| Crystal | Symmetry | System | Method | Average outward relaxation of the first-neighbor shell around the defect [angstrom] | Maximum displacement of a host atom from its unrelaxed position [angstrom] |
|---|---|---|---|---|---|
| Ag2LiCl2Br | P3m1 | neutral Va_Ag defect (next to 3 Br and 3 Cl), 24 atoms per supercell | DFT-PBEsol | -0.004 | 0.161 |
| ZrTi3O8 | Pm | neutral Ti vacancy (site 1 of 3), 24-atom cell | DFT-PBEsol | -0.156 | 1.518 |
| paraelectric antimony sulfide iodide | Pnma | neutral Va_S defect, 24 atoms per supercell | r²SCAN+D3(BJ) | -0.127 | 0.487 |
| Ti (titanium) | Fm-3m | neutral Va_Ti defect, 27 atoms per supercell | DFT (r2SCAN) | 0.063 | 0.063 |
| ordered CdS0.5Se0.5 | R-3m | neutral Se_S defect, 28 atoms per supercell | DFT-PBE | 0.065 | 0.068 |
| Sc2Ge2Te5 | P-3m1 | neutral Va_Sc defect, 36 atoms per supercell | rev-vdW-DF2 | 0.117 | 0.411 |
| Li2TaNbO6 | R-3 | neutral Va_Nb defect, 40 atoms per supercell | DFT-PBEsol | 0.059 | 0.187 |
| ordered Sc0.5Ga0.5N | P3m1 | neutral Va_Sc defect, 36 atoms per supercell | DFT-PBEsol | 0.057 | 0.252 |
| Li12WMoN8 | P-4m2 | neutral Va_N defect (next to 6 Li and 1 Mo), 44 atoms per supercell | DFT-PBEsol | 0.095 | 0.135 |
| wurtzite zinc(II) selenide | - | neutral Va_Se defect, 36 atoms per supercell | DFT-PBEsol | -0.314 | 0.736 |
| ordered Ge0.5Si2.5N4 | I-4 | neutral Va_Si defect (site 1 of 2), 28 atoms per supercell | DFT (LDA) | 0.111 | 0.188 |
| Ga5AlN4As2 | P3m1 | neutral As vacancy (next to 3 Al and 1 Ga), 36-atom cell | DFT (r2SCAN) | -0.372 | 0.478 |
| ordered AlAs0.5P0.5 | P-4m2 | neutral Va_As defect, 32 atoms per supercell | DFT-PBE | -0.265 | 0.368 |
| half-Heusler YAuSn | - | neutral Sn_Au defect, 24 atoms per supercell | DFT (r2SCAN) | 0.116 | 0.133 |
| C14 ScRu2 | - | neutral Va_Ru defect (site 1 of 2), 36 atoms per supercell | DFT-PBE | -0.068 | 0.125 |
| HfZr2N3 | P-3m1 | neutral Zr-on-Hf antisite, 24-atom cell | DFT-PBEsol | 0.034 | 0.034 |
| In3PSb2 | Cm | neutral P_Sb defect, 30 atoms per supercell | DFT-PBEsol | -0.203 | 0.226 |
| InAl2P3 | Pmm2 | neutral Al vacancy (site 3 of 3), 24-atom cell | DFT (r2SCAN) | -0.307 | 0.619 |
| Bi2Sb2SeTe5 | Cm | neutral Va_Bi defect (site 2 of 2), 30 atoms per supercell | r²SCAN+D3(BJ) | -0.040 | 0.361 |
| ordered WS1.75Te0.25 | P3m1 | neutral Va_S defect (site 7 of 7), 36 atoms per supercell | PBE+D3(BJ) | -0.033 | 0.039 |
| alpha-PbO2-type SnO2 | Pbcn | neutral O vacancy, 48-atom cell | DFT (r2SCAN) | -0.067 | 0.230 |
| Zr6CN3 | R3 | neutral Va_N defect (site 2 of 3), 30 atoms per supercell | DFT-PBE | 0.068 | 0.079 |
| B1 scandium mononitride | - | neutral Va_N defect, 32 atoms per supercell | DFT (r2SCAN) | 0.073 | 0.073 |
| Ti4InAlC2 | P-6m2 | neutral Va_Al defect, biaxially strained by -1.5% in the (0001) plane, cell of 32 atoms | DFT-PBEsol | 0.003 | 0.027 |